Calculated properties

Task: estimate the a dielectric-dependent hybrid with spin–orbit coupling result for Ba0.5Pb0.5HfO3/LaScO3 on BaSnO3(001).
Answer: E$_v$(first layer) - E$_v$(second layer) 0.438 eV, theoretical E$_g$(first layer) 4.46 eV and theoretical E$_g$(second layer) 6.04 eV

Task: estimate the HSE06 result for SrAs$_2$O$_6$ (space group P-31m).
Answer: theoretical smallest direct band-gap energy E$_g$,dir 5.87 eV and theoretical electronic band gap E$_g$ with SOC included 5.60 eV